DFT results

Bi3InO6 (R-3), thallium substitutional on indium (Tl_In) (site 2 of 2), site fraction 1/4 | HSE | theoretical widest gap near the Fermi level: 3.179 eV | theoretical gap between filled and empty levels: 3.179 eV
Mg3Hg2ZnTe6 (P3m1) | B3LYP | theoretical widest gap near the Fermi level: 1.340 eV | theoretical gap between filled and empty levels: 1.340 eV
Mg2Pb5Se7 (P-1), neutral missing selenium atom (v_Se) (site 1 of 4), 28 atoms per supercell | HISS+SOC | theoretical widest gap near the Fermi level: 0.459 eV | theoretical gap between filled and empty levels: 0.459 eV
Zr2PtS6 (P-3m1), neutral zirconium antisite on the platinum site (Zr_Pt), 36 atoms per supercell | r2SCAN+rVV10 | theoretical widest gap near the Fermi level: 0.817 eV | theoretical gap between filled and empty levels: 0.817 eV